DFT results

Calculations on Fe2CoNi [No. 119] with PBEsol yield a net magnetic moment of 1.85 μB per atom.